Calculated properties

1. BaHfTe3 in #62, (100) surface, 8.0 Å film: DFT (PBEsol) electron affinity 4.53 eV
2. SnGe2SSe2 in P3m1, (11-20) surface, 5.9 Å film: DFT (PBEsol) electron affinity 4.16 eV
3. AlB2N3 in #9, (010) surface, 12.1 Å film: DFT (r2SCAN) electron affinity 2.46 eV
4. CdHgZnTe3 in #44, (010) surface, 4.5 Å film: DFT (r2SCAN) electron affinity 3.57 eV
5. zinc-blende boron nitride, (110) surface, 3.8 Å film: DFT (PBEsol) electron affinity 5.88 eV [experimental value: BN (cubic, F-43m): electron affinity = -0.3 eV]
6. B3 aluminum phosphide, (110) surface, 9.7 Å film: DFT (PBE) electron affinity 4.67 eV
7. ZrSe3 (zirconium triselenide) in #11, atomically thin sheet, 2 layers: rev-vdW-DF2 electron affinity 5.28 eV
8. InGaAsSb in #160, (11-20) surface, 6.6 Å film: DFT (PBE) electron affinity 4.55 eV